Calculations on RbI3 (Pnma) with r2SCAN+rVV10 yield a VB1–VB2 splitting of 0.00 eV.